When neutral V<sub>Pt</sub> in cubic LiPt<sub>7</sub> (Fm-3m) is calculated with GGA-PBEsol, the ΔM<sub>tot</sub> per vacancy is 0.00 Bohr magnetons. We ran r²SCAN on orthorhombic B<sub>2</sub>W<sub>3</sub> (Cmmm) and found that its E<sub>form</sub> is -0.29 eV/atom. We ran GGA-PBEsol on cubic MnTa (Pm-3m) and found that its E<sub>form</sub> is -0.24 eV/atom. We ran r²SCAN on cubic Ir<sub>2</sub>Zr(110) (Fd-3m) (remark: perhaps lowered by a distortion) and found that its surface energy per unit area is 2.18 J/m². When monoclinic ordered CuIn<sub>0.125</sub>Ga<sub>0.875</sub>O<sub>2</sub>(120) (C2/m) is calculated with r²SCAN, the VBM depth below vacuum is 4.86 eV. We ran RPBE on monoclinic Ag<sub>2</sub>Au<sub>5</sub>(201) (C2/c) and found that its energy of hydrogen adsorption with the revised Perdew–Burke–Ernzerhof (RPBE) functional is 0.268 eV, its CO adsorption energy (RPBE) is -0.06 eV and its RPBE adsorption energy of H relative to that of CO is 0.32 eV. When hexagonal Fe<sub>3</sub>GeTe<sub>2</sub> (P6<sub>3</sub>/mmc) is calculated with r²SCAN, the bulk modulus B is 39 GPa. When the (101) surface of CuPtSbS2 (Pnma) is calculated with r²SCAN+rVV10, the workfunction is 5.40 eV.